PBEsol predicts that Si: silicon with 2 Sb added and 1 Si removed, in charge state +1, structure 54ffbc has an energy relative to the initial configuration of -0.01 eV.